Computed values

HSEsol predicts that AuBi7K24Cl48 (P-1) has a calculated band gap with spin-orbit coupling of 1.89 eV, a density of 2.84 g/cm³ and an energy above competing phases of 23 meV/atom.
r2SCAN+rVV10 predicts that BiBa2CsI2 (P-3m1) has a volume of 49.0 Å³ per atom.
r²SCAN predicts that Al8Sr2C7 (R-3m) has a volume of 13.0 Å³ per atom.
HSE06+D3 gives Mo17PtS36 (Amm2) a net magnetic moment of 0.00 μB per atom.
HSE predicts that AgCSO3F3 (R-3) has a calculated least direct gap of 5.45 eV.
r²SCAN predicts that Al7Fe6 (R-3m) has a formation energy of -0.22 eV per atom.
a hydrogen-like model (on r2SCAN's band mass) predicts that a hydrogen interstitial in Cu2SiTe3 (Cc) (remark: a hydrogen-like estimate) has a defect's acceptor level, above the valence-band top of 0.03 eV and a defect's deepest level, from the nearer band edge of 0.03 eV.
HSE gives CsAlO4Te (Pna2_1) a calculated least direct gap of 4.92 eV and a calculated band gap with spin-orbit coupling of 4.89 eV.
r²SCAN predicts that Ti12Li8B32Br (R-3m) has a shear modulus of 70 GPa and a Young's modulus of 169 GPa.
the study of a defect (r2SCAN, against HSE06's band edges) predicts that a hydrogen interstitial in Nb2BaO6 (Pbam) has a defect's formation energy in mid-gap, under the growth that favours it of -0.07 eV.
r²SCAN predicts that Co2LiGe (Fm-3m) has a shear modulus of 105 GPa and a Young's modulus of 248 GPa.
HSE predicts that orthorhombic Ti4Bi4CaO15 has a calculated band gap of 3.95 eV. In the lab, it shows a band gap of 3.36 eV.
r2SCAN+rVV10 gives Ba3SrO8 (R-3) a volume of 17.8 Å³ per atom.
r²SCAN gives Zn2PtTa4 (P6_222) a formation energy of -0.28 eV per atom.
r²SCAN predicts that BiNb (I-4) has a volume of 26.3 Å³ per atom.
r²SCAN predicts that IrYSi (Pnma) (elements: metals) has an energy of the cheapest swap of two unlike atoms of 2.51 eV.
r²SCAN gives WSc6C6 (R-3) a volume of 13.3 Å³ per atom.
r²SCAN predicts that TiYbLaN3 (C2/c) has a shear modulus of 55 GPa and a Young's modulus of 142 GPa.
r2SCAN+rVV10 gives the (01-14) surface of AgBa6S5 (P-3m1) a work function of 2.02 eV.
r²SCAN gives Al3GaNi4 (P4/mmm) a net magnetic moment of 0.00 μB per atom.
r2SCAN+U predicts that Bi2BaO4 (C2/m) has a shear modulus of 10 GPa and a Young's modulus of 26 GPa.
HSE predicts that Cu7TaP4 (P-43m) has a calculated least direct gap of 0.98 eV and a calculated band gap with spin-orbit coupling of 0.68 eV.
r²SCAN gives PmB4 (P4/mbm) a volume of 10.6 Å³ per atom.
r2SCAN+U predicts that ThBa2N2 (R-3m) has a shear modulus of 14 GPa and a Young's modulus of 39 GPa.